Simulation summary

r²SCAN+rVV10 predicts that the band of the rock of NH2 bonded to N and Ru (mixed with the twist of NH2 bonded to N and Ru; one mode per cell) at the reacting site after the step O-Ru(EtCp)* + N2H4 → O-Ru(NHNH2)* + EtCpH (earlier: Ru(EtCp)(dmpd) binds at O-H and loses dmpd as Hdmpd; dmpd = 2,4-dimethylpentadienyl) on Q³ α-cristobalite SiO2(101) surface (4.9 SiOH nm⁻²) (A_cell = 1.6 nm²) (remark: the product may have lower forms; less sure, as it couples to atoms that were held) has a weight of the assigned motion in the band of 51 %.